First-principles data

When MoVB2 (space group I4_1md) is calculated with r2SCAN (remark: doubtful: it includes the strain energy of another functional's geometry), the formation energy is -0.73 eV/atom. When MgCdZn2Se4 (space group Amm2) is calculated with PBEsol, the formation energy is -0.72 eV/atom. We ran PBE+U on Ag4CoNi3O8 (space group C2/m) and found that its formation energy is -0.73 eV/atom. We ran rev-vdW-DF2 on SnGe2Sb2Te6 (space group R3m) and found that its formation energy is -0.13 eV/atom. We ran PBEsol on HfSiC2 (space group R3m) and found that its formation energy is -0.02 eV/atom. We ran TPSS on Ti3W2VN6 (space group Amm2) (remark: doubtful: it includes the strain energy of another functional's geometry) and found that its formation energy is -1.13 eV/atom. When Fe2Si3 (space group P-4c2) is calculated with PBEsol, the formation energy is -0.55 eV/atom. We ran PBE on SnSO5 (space group Pnma) and found that its formation energy is -1.23 eV/atom. When BaCaHf2O6 (space group I4mm) is calculated with PW91 (remark: doubtful: it includes the strain energy of another functional's geometry), the formation energy is -3.32 eV/atom. When BaMgHfZrO6 (space group Pmmm) is calculated with MACE-MPA-0 (machine-learned potential), the formation energy is -3.05 eV/atom. We ran PBEsol on hafnium(III) nitride (space group F-43m) and found that its formation energy is -1.62 eV/atom. Measurements on HfN (B1, Fm-3m) find a formation enthalpy of -88.2 kcal/mol (298 K). When ZrTaCN (space group P4/mmm) is calculated with MACE-MPA-0 (machine-learned potential), the formation energy is -1.16 eV/atom.